First-principles data

lithium manganese telluride LiMn₃Te₄ (space group Pm3̄m, cubic) by DFT (r2SCAN) → computed band gap 0.0 eV
HfTiMnNiSi2 (space group P21/m), (10-1) surface by r²SCAN+rVV10 → surface energy per unit area 2.5 J m⁻²